1. a-Si3N4 slab terminated by NH2 (4.3 nm⁻²) and NH (4.3 nm⁻²), reaction [C8H17O3P]H* + HfCl4 → [C8H17O3P]HfCl3* + HCl at a full inhibitor layer of octylphosphonic acid (bound by OctPO3H2 + NH2* → PC8H18O3* + NH3; 4.3 per nm²), less one molecule per cell,, 1.16 nm² slab cell, gas phase at 10 Pa: transition-state theory on ωB97M-V//r2SCAN+rVV10 (remark: not checked against measurements; a chelated product may be lower; from a constrained structure, not a true saddle; its edge-sharing tetrahedra may be unusually reactive; one patch of a glass that a learned potential made; the reference layer relaxed to a lower form; the separated products may be too high; the slab has a lower form; the top may be a constrained point on the way into the layer; with estimated vibrations) log10 of the net rate per site in s⁻¹, ignoring competing reactions (150 °C) 1.3, log10 of the net rate per site in s⁻¹, ignoring competing reactions (250 °C) 0.9, log10 of the net rate per site in s⁻¹, ignoring competing reactions (350 °C) 0.7
2. clean Ru(0001) surface, reaction [C2H3O2]* + CoCp(CO)2 → [C2H3O2]Co(C5H5)(CO)* + CO (CoCp(CO)2 = dicarbonyl(cyclopentadienyl)cobalt) at a full inhibitor layer of acetic acid (bound by AcOH → C2H3O2* + ½ H2; 7.6 per nm²), 1.57 nm² slab cell, gas phase at 10 Pa: transition-state theory on rev-vdW-DF2//r2SCAN+rVV10 (remark: not checked against measurements; its electronic state is in doubt; with estimated vibrations) log10 of the net rate per site in s⁻¹, ignoring competing reactions (150 °C) -26.3, log10 of the net rate per site in s⁻¹, ignoring competing reactions (250 °C) -21.6, log10 of the net rate per site in s⁻¹, ignoring competing reactions (350 °C) -18.3